First-principles data

Formula, Space group, Case, Theory, Remark, Result
LaF3 surface with (0001) orientation, -, "ligand transfer F* + B(OCH3)3 → OCH3* + BF(OCH3)2, which hands OCH3 to a top La atom (originally bonded to 9 F), periodic surface cell, 1.33 nm² in area", ωB97M-V//r2SCAN+rVV10, r2SCAN+rVV10 missed its lab check on barriers; a higher saddle may lie on the way; a lower path may exist; other bonds change too; the saddle covers only a later part of the step, "effective barrier including desorption, defined as the largest rise from any state to a later state 1.70 eV"
diamond cubic Si, "Fd-3m, cubic", "Te_Si–Te_Si center, charge +1, spin 1/2, about C3v symmetry, nucleus: Si with 4 Si at 2.34 to 2.36 Å, 5.75 Å from the atom with the most spin, mean of 3 alike", DD-PBE0 on HSE06 geometries, probably depends on the cell's size; the isotropic part lacks core polarization, isotropic ²⁹Si hyperfine parameter A_iso -17.4 MHz; ²⁹Si anisotropic HFCC A_aniso (A∥ = A_iso + 2A_aniso) -0.35 MHz
SiHCl3* → SiHCl2* + Cl* step on Si-terminated t-WSi2(112) at a CH3 precoverage of 4.8 nm⁻², -, slab area 1.24 × 10⁻¹⁴ cm² per cell, harmonic transition-state theory on RPBE//rev-vdW-DF2, "the barrier may be too high, as the path starts above the reactants' lowest state; the layer rearranges into a higher form than its reference, and a lower one may exist; the reactant is unbound in this method, so this means little", log₁₀ of the forward rate constant kf (s⁻¹) at 200 °C -16.0; log₁₀ of the forward rate constant kf (s⁻¹) at 300 °C -11.2; log₁₀ of the forward rate constant kf (s⁻¹) at 400 °C -7.8
short-circuited Ir(111)/wurtzite Al0.86B0.14N(0001)/Ir(111) capacitor, -, "8 cation layers, cation-ordered alloy with the minority species in zigzag chains, face-centered cubic Ir strained into lattice match with the film, sharp-interface monodomain model, layers indexed from the interface at the tail of P", r2SCAN+rVV10, not checked against measurements, plane-resolved DOS at E = EF in cation plane no. 7 0.0044 per eV per cation; plane-resolved DOS at E = EF in cation plane no. 8 0.017 per eV per cation
beta-Ga2O3, C2/m, "N on O's site next to Sn on Ga's site, in its lowest form at each charge", hybrid DFT (HSE06), its two charges lie on unlike sites or axes; not checked against measurements, (+/0) level relative to the valence band maximum 1.72 eV; linear pressure coefficient of ε(+1/0) − E_VBM 4 meV/GPa; rate of change with pressure of EC − ET for the (+1/0) level 43 meV/GPa
bixbyite In2O3 exposing an adsorbate-free (111) plane, -, "surface O atom (bonded to O and 2 In; 0.2 Å below the adsorbate-free surface's top heavy atom) beside reacted F2 (split into 2 × F (on In)), adsorbate coverage of 0.56 per nm²", r2SCAN ΔSCF on r2SCAN+rVV10 geometries, "its lab check passed, but had no case like this; other products may be lower", initial-state component of the O 1s binding energy shift with respect to the substrate line 1.68 eV
"near-interface Si dangling bond (back bonds: 2 Si, 1 O) in HfSiO4 on Si(001)", -, "0.6 Å into the Si from interface 2, the lower (001) face of Si against HfSiO4, total charge 0, reaction: Si• + HCl → Si-Cl + H", HISS, "one path at one site in one model; the released atom ends up bonded, not free; an end point may not be fully relaxed; the path dips below its end; not checked against measurements", total-energy change from initial to final state -0.24 eV
bare TiN(100), -, "surface N atom (bonded to 5 Ti, and to W of the adsorbate; level with the adsorbate-free surface's top heavy atom) beside the adsorbed product of the step WCl5 → WCl4* + Cl*, coverage 0.86 per nm²", r2SCAN on r2SCAN+rVV10 geometries, may be in another magnetic state; the product may have lower forms, "Bader atomic charge q(N) in the electronic ground state -1.73 e; final-state partial charge on N from Bader analysis, including the charge of the core hole -1.47 e"
bare (10-10) facet of hexagonal wurtzite ZnO, -, "C atom (bonded to 3 H and C) of intact adsorbed EtOH, adsorbate coverage of 0.75 per nm²", HSE06 ΔSCF on r2SCAN+rVV10 geometries, not checked against measurements, carbon 1s core-level binding-energy shift relative to C bonded to 3 H and C in ethanol vapour -0.44 eV
clean GaN(10-10) surface, -, "surface Ga atom (bonded to 3 N, and to O of the adsorbate; 0.1 Å below the adsorbate-free surface's top heavy atom) beside adsorbed atomic O, adsorbate coverage of 1.01 per nm²", HSE06 ΔSCF on r2SCAN+rVV10 geometries, "its lab check passed, but had no case like this", binding energy offset of the gallium 2p3/2 photoemission peak from the substrate's own peak 0.54 eV
Ga3AlP4, "P-43m, cubic", "point defect Mg_Ga, ordered alloy", DD-RSH-CAM, this method missed its lab check, q_max (stable charge states) 0.00 e; lowest stable charge state -1 e
interstitially incorporated H in amorphous In–Ga–Sn–Zn–O (atomic ratio In:Ga:Sn:Zn = 2:1:1:2), -, "model 1 (145 atoms/cell), Fermi level at EC, reservoir ½H2", HISS, a learned potential made the glass; not checked against measurements, "ΔEf of the most stable configuration among the sites, q = +1 -0.85 eV; lowest formation energy over sites at charge -1, considering only hydride configurations at -1 0.90 eV; formation energy of the charge -1 defect at its most stable site as an OH group with two electrons trapped alongside 0.23 eV"